| Compound | Symmetry | System | Functional | Energy of substitution [eV] |
|---|---|---|---|---|
| HfTa2N | P4/nmm, no. 129 | zirconium dopant on a hafnium site, 1 in 8 | HSE06 | -0.23 |